Calculated properties

- ordered Mg0.5Zn0.5O (P4/mmm, No. 123), under uniaxial strain of -1.6% in the [110] direction: DFT-PBEsol energy relative to the unstrained cell 1.802 meV/atom, uniaxial stress, positive in tension -3.431 GPa
- tetragonal PTO (P4mm, No. 99), (001) in-plane biaxial strain of +3%: DFT (LDA) calculated band gap 1.67 eV
- ordered Hf0.25Zr0.75Se2 (P-3m1, No. 164), (0001) in-plane biaxial strain of +1%: DFT (LDA) energy relative to the unstrained cell 2.181 meV/atom, mean in-plane stress, positive in tension 1.441 GPa
- SrPb2Zr2Nb2O12 (R-3m): DFT-PBEsol volume 13.9 Å³/atom
- GeSiN2O (Cc, No. 9), under uniaxial strain of +2% in the [010] direction: DFT-PBEsol volume 13.1 Å³/atom
- iridium cobalt nickel silicide IrCoNiSi6 (I4mm, No. 107), (001) in-plane biaxial strain of -1.5%: DFT-PBE volume 13.8 Å³/atom
- tantalum carbide (TaC) (P3m1, No. 156): revPBE density of states within about 0.2 eV of the Fermi level 0.450 states/eV per atom
- ordered HgSe0.4Te0.6 (I-4m2, No. 119): DFT-r2SCAN lowest optical phonon at the zone centre (negative if imaginary) 12.88 cm⁻¹